We ran DFT (LDA) on PbSiPAs (space group R3m, #160) and found that its volume per atom is 22.6 Å³ per atom.
We ran DFT-PBE on ordered Sn1.5Ge1.5As4 (space group R-3m, #166) (under 1 GPa) and found that its volume per atom is 25.0 Å³ per atom.